Relaxed structures from a DFT study of W(NtBu)2(NMe2)2 adsorbed on hydroxylated wurtzite ZnO(0001), with 5.6 bridging OH per nm²

They can include metastable forms and reference structures, such as a clean host or a free molecule. Learned potentials proposed many of the starting structures, and made any amorphous part.

A slab (C12H46N4O72WZn64), relaxed in r2SCAN+rVV10 with the first 72 atoms held:
199
Lattice="12.9027 0 0 -6.4513 11.174 0 0 0 36" pbc="T T F"
H -0.041 1.796 5
H 6.411 1.796 5
H -1.653 4.59 5
H 4.798 4.59 5
H -3.266 7.383 5
H 3.185 7.383 5
H -4.879 10.177 5
H 1.572 10.177 5
O -0.044 1.796 5.964
O 3.194 1.811 5.997
O 6.407 1.796 5.964
O 9.645 1.811 5.997
O -1.657 4.589 5.964
O 1.581 4.605 5.997
O 4.794 4.589 5.964
O 8.033 4.605 5.997
O -3.27 7.383 5.964
O -0.032 7.398 5.997
O 3.182 7.383 5.964
O 6.42 7.398 5.997
O -4.883 10.176 5.964
O -1.645 10.192 5.997
O 1.569 10.176 5.964
O 4.807 10.192 5.997
Zn 4.696 0.817 6.592
Zn 11.148 0.817 6.592
Zn 1.662 0.919 6.626
Zn 8.113 0.919 6.626
Zn 3.083 3.61 6.592
Zn 9.535 3.61 6.592
Zn 0.049 3.712 6.626
Zn 6.5 3.712 6.626
Zn 1.471 6.404 6.592
Zn 7.922 6.404 6.592
Zn -1.564 6.506 6.626
Zn 4.887 6.506 6.626
Zn -0.142 9.197 6.592
Zn 6.309 9.197 6.592
Zn -3.177 9.299 6.626
Zn 3.275 9.299 6.626
O 1.54 0.836 8.559
O 7.992 0.836 8.559
O 4.808 0.884 8.586
O 11.26 0.884 8.586
O -0.073 3.629 8.559
O 6.379 3.629 8.559
O 3.196 3.677 8.586
O 9.647 3.677 8.586
O -1.685 6.423 8.559
O 4.766 6.423 8.559
O 1.583 6.471 8.586
O 8.034 6.471 8.586
O -3.298 9.216 8.559
O 3.153 9.216 8.559
O -0.03 9.264 8.586
O 6.421 9.264 8.586
Zn 3.163 1.796 9.166
Zn 9.615 1.796 9.166
Zn 1.551 4.59 9.166
Zn 8.002 4.59 9.166
Zn -0.062 7.383 9.166
Zn 6.389 7.383 9.166
Zn -1.675 10.177 9.166
Zn 4.776 10.177 9.166
Zn -0.035 1.787 9.272
Zn 6.417 1.787 9.272
Zn -1.647 4.58 9.272
Zn 4.804 4.58 9.272
Zn -3.26 7.374 9.272
Zn 3.191 7.374 9.272
Zn -4.873 10.168 9.272
Zn 1.578 10.168 9.272
O 9.588 1.769 11.138
O 1.517 4.58 11.133
O -0.047 7.388 11.138
O 6.406 7.373 11.105
O 4.746 10.163 11.133
O 3.173 1.745 11.158
O -0.027 1.823 11.201
O 7.939 4.539 11.175
O -1.654 4.586 11.19
O 4.785 4.603 11.214
O -3.264 7.416 11.194
O 3.176 7.397 11.241
O -4.838 10.165 11.197
O -1.675 10.178 11.19
O 1.611 10.201 11.244
O 6.384 1.753 11.251
Zn 11.245 0.87 11.746
Zn 3.124 3.628 11.701
Zn 9.633 3.636 11.708
Zn 8.025 6.455 11.699
Zn 6.4 9.258 11.68
Zn 1.536 6.421 11.799
Zn -1.659 6.453 11.813
Zn 4.823 6.484 11.802
Zn -0.039 9.253 11.776
Zn 1.543 0.842 11.878
Zn 4.754 0.839 11.927
Zn 8.022 0.879 11.947
Zn 6.324 3.595 11.869
Zn -0.059 3.664 11.94
Zn 3.197 9.253 11.945
Zn -3.26 9.246 11.954
O 3.197 3.635 13.634
O 6.388 9.215 13.593
O 11.256 0.872 13.67
O 9.575 3.668 13.669
O 8.034 6.386 13.656
O -1.693 6.476 13.72
O 0.051 9.255 13.74
O 1.516 0.764 13.808
O 1.549 6.406 13.773
O 4.938 6.53 13.767
O 8.038 0.96 13.943
O 6.261 3.616 13.928
O -0.106 3.748 13.863
O -3.26 9.215 13.927
O 4.747 0.874 13.959
Zn 7.946 4.537 13.961
O 3.255 9.202 13.973
Zn 3.017 1.829 14.348
Zn 4.645 4.686 14.338
Zn -0.07 7.358 14.276
Zn 6.547 7.448 14.333
Zn 4.928 10.241 14.342
Zn 9.763 1.857 14.378
Zn 3.197 7.259 14.383
Zn -1.615 10.112 14.447
Zn 1.615 4.506 14.52
Zn 1.579 10.212 14.53
Zn -1.771 4.588 14.557
Zn -3.341 7.288 14.589
Zn -5.01 10.085 14.562
Zn -0.077 1.817 14.719
Zn 6.363 1.764 14.739
O 11.078 2.668 15.731
O 1.633 2.775 15.696
O 3.296 5.592 15.659
O 7.845 8.168 15.709
O 6.289 10.956 15.73
H 7.157 4.245 15.997
O -2.691 5.841 15.951
H -1.339 6.68 16.321
O -0.492 7.218 16.288
O -0.978 9.771 16.293
H -3.376 11.023 16.406
H -0.749 8.168 16.459
N 1.7 10.351 16.543
H 3.734 10.993 16.479
H 8.966 1.115 16.616
H 3.744 1.493 16.606
H 1.753 2.806 16.648
H 3.375 5.599 16.616
H 3.081 8.738 16.567
H 11.002 2.605 16.686
H 8.546 3.351 16.676
H 4.816 3.707 16.667
H 9.686 5.503 16.681
H 7.743 8.137 16.664
H 1.373 8.26 16.731
H 6.22 10.811 16.678
N 6.446 1.628 16.807
C 9.218 0.099 16.927
C 7.597 3.841 16.915
C 2.106 9.019 17.003
C 3.336 0.638 17.15
W -0.265 11.034 17.45
H 2.387 0.937 17.617
C 6.606 2.88 17.58
H 7.798 4.691 17.573
C 5.235 3.56 17.668
H 9.358 0.117 18.017
N 4.282 0.175 18.122
H 2.223 8.995 18.092
H 4.545 2.935 18.238
H 5.316 4.537 18.153
H -3.038 9.426 18.274
C -2.793 10.303 18.904
H 8.075 2.125 18.994
C 7.104 2.623 19.006
N 0.336 10.631 19.06
H -3.732 10.657 19.354
H 6.403 1.985 19.543
H 7.201 3.571 19.54
H 0.846 8.059 19.676
H -2.132 9.965 19.697
H 2.771 9.718 19.943
H -0.75 8.457 20.311
C 0.663 10.111 20.36
H 8.885 0.184 20.519
C 0.32 8.618 20.451
C 2.164 10.307 20.631
H -1.183 10.861 21.255
H 6.652 0.768 21.435
H 0.604 8.215 21.427
C -0.109 10.897 21.433
H 2.4 9.994 21.65
H 0.093 10.476 22.421

A slab (C12H46N4O72WZn64), relaxed in r2SCAN+rVV10 with the first 72 atoms held:
199
Lattice="12.9027 0 0 -6.4513 11.174 0 0 0 36" pbc="T T F"
H -0.041 1.796 5
H 6.411 1.796 5
H -1.653 4.59 5
H 4.798 4.59 5
H -3.266 7.383 5
H 3.185 7.383 5
H -4.879 10.177 5
H 1.572 10.177 5
O -0.044 1.796 5.964
O 3.194 1.811 5.997
O 6.407 1.796 5.964
O 9.645 1.811 5.997
O -1.657 4.589 5.964
O 1.581 4.605 5.997
O 4.794 4.589 5.964
O 8.033 4.605 5.997
O -3.27 7.383 5.964
O -0.032 7.398 5.997
O 3.182 7.383 5.964
O 6.42 7.398 5.997
O -4.883 10.176 5.964
O -1.645 10.192 5.997
O 1.569 10.176 5.964
O 4.807 10.192 5.997
Zn 4.696 0.817 6.592
Zn 11.148 0.817 6.592
Zn 1.662 0.919 6.626
Zn 8.113 0.919 6.626
Zn 3.083 3.61 6.592
Zn 9.535 3.61 6.592
Zn 0.049 3.712 6.626
Zn 6.5 3.712 6.626
Zn 1.471 6.404 6.592
Zn 7.922 6.404 6.592
Zn -1.564 6.506 6.626
Zn 4.887 6.506 6.626
Zn -0.142 9.197 6.592
Zn 6.309 9.197 6.592
Zn -3.177 9.299 6.626
Zn 3.275 9.299 6.626
O 1.54 0.836 8.559
O 7.992 0.836 8.559
O 4.808 0.884 8.586
O 11.26 0.884 8.586
O -0.073 3.629 8.559
O 6.379 3.629 8.559
O 3.196 3.677 8.586
O 9.647 3.677 8.586
O -1.685 6.423 8.559
O 4.766 6.423 8.559
O 1.583 6.471 8.586
O 8.034 6.471 8.586
O -3.298 9.216 8.559
O 3.153 9.216 8.559
O -0.03 9.264 8.586
O 6.421 9.264 8.586
Zn 3.163 1.796 9.166
Zn 9.615 1.796 9.166
Zn 1.551 4.59 9.166
Zn 8.002 4.59 9.166
Zn -0.062 7.383 9.166
Zn 6.389 7.383 9.166
Zn -1.675 10.177 9.166
Zn 4.776 10.177 9.166
Zn -0.035 1.787 9.272
Zn 6.417 1.787 9.272
Zn -1.647 4.58 9.272
Zn 4.804 4.58 9.272
Zn -3.26 7.374 9.272
Zn 3.191 7.374 9.272
Zn -4.873 10.168 9.272
Zn 1.578 10.168 9.272
O 9.575 1.748 11.135
O 1.541 4.568 11.116
O 7.996 4.56 11.115
O -0.103 7.388 11.139
O 6.373 7.374 11.104
O 4.715 10.164 11.132
O 6.41 1.75 11.25
O -0.034 1.821 11.2
O 3.164 1.759 11.158
O -1.628 4.601 11.202
O -3.25 7.414 11.208
O 3.181 7.396 11.232
O -4.863 10.162 11.198
O -1.713 10.204 11.177
O 4.844 4.577 11.266
O 1.574 10.169 11.261
Zn 11.24 0.869 11.747
Zn 3.132 3.629 11.71
Zn 9.643 3.632 11.681
Zn 1.511 6.429 11.724
Zn 8.014 6.45 11.665
Zn 6.373 9.261 11.675
Zn 4.808 6.488 11.816
Zn -0.106 9.251 11.781
Zn 1.541 0.842 11.872
Zn 4.76 0.864 11.915
Zn 6.486 3.593 11.868
Zn -0.033 3.664 11.936
Zn -1.678 6.443 11.9
Zn 3.18 9.245 11.949
Zn 8.025 0.851 11.964
Zn -3.276 9.252 11.958
O 9.592 3.625 13.601
O 1.491 6.423 13.646
O 7.936 6.417 13.577
O 6.286 9.21 13.584
O 11.255 0.871 13.672
O 3.216 3.673 13.674
O -0.139 9.258 13.747
O 1.515 0.76 13.801
O 4.84 6.463 13.847
O 4.75 0.963 13.923
O 6.509 3.605 13.912
O -0.023 3.739 13.857
O -1.734 6.434 13.864
O -3.325 9.219 13.928
O 8.043 0.867 13.984
Zn 4.841 4.557 13.977
O 3.194 9.182 14.001
Zn 9.756 1.854 14.346
Zn 8.138 4.651 14.319
Zn -0.097 7.358 14.287
Zn 6.466 7.437 14.309
Zn 3.013 1.834 14.375
Zn 3.1 7.231 14.389
Zn 4.858 10.251 14.378
Zn -1.76 4.515 14.515
Zn -3.449 7.291 14.541
Zn -5.087 10.073 14.525
Zn 1.501 10.113 14.469
Zn -1.704 10.208 14.525
Zn 1.636 4.556 14.559
Zn -0.054 1.814 14.708
Zn 6.403 1.767 14.741
O 1.714 2.713 15.732
O 11.147 2.76 15.674
O 9.421 5.484 15.681
O 7.713 8.173 15.7
O 6.245 10.971 15.726
O 2.617 5.906 15.88
H 5.798 4.333 15.998
H 1.271 6.731 16.3
O 0.424 7.26 16.271
O 0.892 9.802 16.317
H 0.67 8.216 16.443
H 3.271 11.148 16.4
H 4.315 3.47 16.517
N -1.778 10.378 16.549
H -3.832 10.961 16.482
H 3.803 1.121 16.587
H 11.025 2.798 16.626
H 9.282 5.48 16.631
H 3.205 5.602 16.576
H 7.557 8.129 16.647
H -3.101 8.721 16.603
H 9.034 1.603 16.66
H 1.799 2.671 16.689
H 6.173 10.83 16.674
N 6.33 1.669 16.816
H -1.385 8.306 16.816
C 3.582 0.104 16.918
H 8.021 3.714 16.883
C 5.252 3.926 16.854
C -2.15 9.045 17.045
C 9.452 0.734 17.172
H 5.013 4.765 17.514
W 0.16 11.078 17.457
H 10.4 1.025 17.648
C 6.135 2.914 17.595
C 7.511 3.544 17.836
H 3.445 0.139 18.009
N 8.517 0.228 18.13
H -2.283 9.06 18.133
H 2.968 9.492 18.207
H 8.125 2.875 18.442
H 7.413 4.504 18.351
H 4.49 2.204 18.826
C 2.702 10.337 18.873
C 5.476 2.654 18.953
N -0.432 10.685 19.071
H 3.631 10.687 19.345
H 6.083 1.974 19.547
H 5.364 3.595 19.495
H 2.042 9.95 19.644
H -1.019 8.133 19.735
H -2.869 9.87 20.003
H 0.61 8.486 20.309
C -0.744 10.187 20.383
C -0.448 8.685 20.483
H 3.987 0.324 20.571
C -2.231 10.438 20.681
H 1.15 10.859 21.237
H 6.279 0.839 21.418
C 0.083 10.953 21.43
H -0.712 8.306 21.473
H -2.462 10.135 21.705
H -0.126 10.561 22.428

A slab (H16O72Zn64), relaxed in r2SCAN+rVV10 with the first 72 atoms held:
152
Lattice="12.9027 0 0 -6.4513 11.174 0 0 0 29" pbc="T T F"
H -0.041 1.796 5
H 6.411 1.796 5
H -1.653 4.59 5
H 4.798 4.59 5
H -3.266 7.383 5
H 3.185 7.383 5
H -4.879 10.177 5
H 1.572 10.177 5
O -0.044 1.796 5.964
O 3.194 1.811 5.997
O 6.407 1.796 5.964
O 9.645 1.811 5.997
O -1.657 4.589 5.964
O 1.581 4.605 5.997
O 4.794 4.589 5.964
O 8.033 4.605 5.997
O -3.27 7.383 5.964
O -0.032 7.398 5.997
O 3.182 7.383 5.964
O 6.42 7.398 5.997
O -4.883 10.176 5.964
O -1.645 10.192 5.997
O 1.569 10.176 5.964
O 4.807 10.192 5.997
Zn 4.696 0.817 6.592
Zn 11.148 0.817 6.592
Zn 1.662 0.919 6.626
Zn 8.113 0.919 6.626
Zn 3.083 3.61 6.592
Zn 9.535 3.61 6.592
Zn 0.049 3.712 6.626
Zn 6.5 3.712 6.626
Zn 1.471 6.404 6.592
Zn 7.922 6.404 6.592
Zn -1.564 6.506 6.626
Zn 4.887 6.506 6.626
Zn -0.142 9.197 6.592
Zn 6.309 9.197 6.592
Zn -3.177 9.299 6.626
Zn 3.275 9.299 6.626
O 1.54 0.836 8.559
O 7.992 0.836 8.559
O 4.808 0.884 8.586
O 11.26 0.884 8.586
O -0.073 3.629 8.559
O 6.379 3.629 8.559
O 3.196 3.677 8.586
O 9.647 3.677 8.586
O -1.685 6.423 8.559
O 4.766 6.423 8.559
O 1.583 6.471 8.586
O 8.034 6.471 8.586
O -3.298 9.216 8.559
O 3.153 9.216 8.559
O -0.03 9.264 8.586
O 6.421 9.264 8.586
Zn 3.163 1.796 9.166
Zn 9.615 1.796 9.166
Zn 1.551 4.59 9.166
Zn 8.002 4.59 9.166
Zn -0.062 7.383 9.166
Zn 6.389 7.383 9.166
Zn -1.675 10.177 9.166
Zn 4.776 10.177 9.166
Zn -0.035 1.787 9.272
Zn 6.417 1.787 9.272
Zn -1.647 4.58 9.272
Zn 4.804 4.58 9.272
Zn -3.26 7.374 9.272
Zn 3.191 7.374 9.272
Zn -4.873 10.168 9.272
Zn 1.578 10.168 9.272
O 3.121 1.772 11.126
O 9.599 1.765 11.124
O 7.944 4.541 11.136
O 1.516 4.558 11.123
O -0.084 7.347 11.148
O 6.374 7.355 11.11
O 4.734 10.157 11.13
O -0.035 1.828 11.198
O -1.649 4.615 11.22
O 4.827 4.6 11.239
O -3.236 7.396 11.23
O 3.172 7.396 11.231
O -4.844 10.146 11.2
O -1.71 10.182 11.157
O 1.597 10.169 11.227
O 6.415 1.791 11.274
Zn 11.248 0.862 11.733
Zn 9.614 3.647 11.685
Zn 3.145 3.652 11.694
Zn 8.012 6.434 11.676
Zn -0.071 9.232 11.692
Zn 6.383 9.241 11.67
Zn 4.728 0.874 11.771
Zn 1.541 6.407 11.77
Zn 1.524 0.832 11.859
Zn 8.055 0.842 11.901
Zn 4.79 6.484 11.871
Zn 6.396 3.648 11.96
Zn -0.057 3.663 11.953
Zn -1.657 6.446 11.965
Zn -3.268 9.237 11.966
Zn 3.191 9.239 11.965
O 3.22 3.64 13.623
O 9.55 3.619 13.609
O 7.983 6.391 13.602
O -0.096 9.242 13.631
O 6.363 9.208 13.585
O 11.287 0.87 13.654
O 1.539 6.325 13.71
O 1.493 0.733 13.787
O 4.652 0.958 13.758
O 8.111 0.831 13.907
O -0.093 3.705 13.896
O 4.825 6.551 13.852
O -1.654 6.474 13.969
O -3.237 9.249 13.971
O 3.222 9.248 13.97
O 6.361 3.623 14.084
Zn 2.976 1.837 14.304
Zn 9.763 1.827 14.323
Zn 0.028 7.4 14.308
Zn 6.496 7.427 14.289
Zn 4.89 10.234 14.327
Zn -1.61 10.251 14.326
Zn 6.382 1.634 14.383
Zn 8.069 4.607 14.351
Zn 4.663 4.676 14.374
Zn -1.813 4.493 14.544
Zn 1.638 4.476 14.509
Zn -5.041 10.071 14.54
Zn -3.418 7.284 14.571
Zn 3.036 7.294 14.572
Zn 1.453 10.061 14.556
Zn -0.078 1.769 14.711
O 11.04 2.639 15.731
O 1.689 2.654 15.719
O 9.423 5.389 15.709
O 3.235 5.46 15.716
O 1.374 8.229 15.703
O 7.842 8.166 15.683
O 6.251 10.939 15.73
O -0.21 11.104 15.678
H 7.728 8.095 16.634
H -0.306 11.105 16.634
H 10.891 2.616 16.679
H 1.833 2.651 16.669
H 9.349 5.311 16.663
H 3.252 5.391 16.673
H 1.262 8.178 16.655
H 6.165 10.812 16.678

The free adsorbate (C12H30N4W), relaxed in r2SCAN+rVV10:
47
C12H30N4W
W 0.162 -0.433 -0.627
C -0.088 -2.815 2.73
C -0.326 -1.347 2.359
C 0.617 -0.448 3.165
C -1.784 -0.968 2.643
N -0.061 -1.182 0.957
H 0.946 -3.096 2.522
H -0.744 -3.464 2.149
H -0.285 -2.982 3.792
H 0.456 0.598 2.899
H 0.446 -0.568 4.237
H 1.656 -0.7 2.946
H -2.457 -1.596 2.056
H -1.961 0.073 2.37
H -2.017 -1.1 3.702
C -1.239 2.787 0.814
C -0.25 2.692 -0.351
C -0.81 3.436 -1.57
C 1.098 3.298 0.057
N -0.047 1.318 -0.711
H -2.19 2.328 0.539
H -0.844 2.262 1.685
H -1.419 3.83 1.088
H -1.767 3.005 -1.868
H -0.962 4.493 -1.34
H -0.119 3.357 -2.41
H 1.505 2.761 0.916
H 0.983 4.351 0.323
H 1.812 3.221 -0.764
C 2.74 -0.02 -2.136
N 2.007 -0.824 -1.176
C 2.803 -1.935 -0.69
H 3.011 -0.611 -3.022
H 2.142 0.83 -2.46
H 3.672 0.36 -1.695
H 3.076 -2.614 -1.509
H 2.25 -2.502 0.057
H 3.737 -1.575 -0.236
C -1.754 -0.536 -2.979
N -1.16 -1.222 -1.848
C -1.665 -2.575 -1.714
H -1.386 0.486 -3.042
H -2.849 -0.508 -2.886
H -1.518 -1.049 -3.921
H -1.237 -3.06 -0.839
H -1.42 -3.178 -2.599
H -2.76 -2.574 -1.61
